Computed values

| compound | symmetry | theory | result |
|---|---|---|---|
| LaNiSi2 | Cmcm, No. 63 | r2SCAN | SC gap 0.070 meV; London penetration length 54 nm; coherence length 1100 nm; γ (with electron-phonon mass enhancement) 5.8 mJ/(K² mol of formula units); density of states at the Fermi level for both spins 0.43 per eV per atom; unscreened plasma energy ħω_pl 4.3 eV |
| Rh4AlSi3 | R3 | r2SCAN | SC gap 0.90 meV; superconducting gap spread 41 %; London penetration length 84 nm; coherence length 38 nm; γ (with electron-phonon mass enhancement) 20 mJ/(K² mol of formula units); density of states at the Fermi level for both spins 0.61 per eV per atom |
| Ti4AuInN2 | P-6m2, No. 187 | PBEsol+SOC | SC gap 0.015 meV; London penetration length 80 nm; coherence length 2800 nm; γ (with electron-phonon mass enhancement) 14 mJ/(K² mol of formula units); density of states at the Fermi level for both spins 0.54 per eV per atom; unscreened plasma energy ħω_pl 2.8 eV |
| Ir5Sn7 | I4mm, No. 107 | PBEsol+SOC | SC gap 0.16 meV; superconducting gap spread 55 %; London penetration length 100 nm; coherence length 250 nm; γ (with electron-phonon mass enhancement) 22 mJ/(K² mol of formula units); density of states at the Fermi level for both spins 0.52 per eV per atom |